DFT results

We ran v2-sregTM on rhombohedral Ti4WAl2C3 [R3m, no. 160] and found that its density of states within about 0.4 eV of the Fermi energy is 0.346 states/eV per atom.

When tetragonal Yb2Ni4SnPb [P4/mmm, no. 123] is calculated with rMS-RPBEl (remark: doubtful), the density of states within about 0.4 eV of the Fermi energy is 0.652 states/eV per atom.

When an Y(Sr) center in cubic SrCa7 [Fm-3m, no. 225] (1 in 4) is calculated with r2SCAN+SOC, the density of states within about 0.4 eV of the Fermi energy is 1.139 states/eV per atom.

We ran vdW-DF2 on Li substituting for Si in Hf3Si2 [P4/mbm] (1 in 12) and found that its density of states within about 0.4 eV of the Fermi energy is 0.757 states/eV per atom.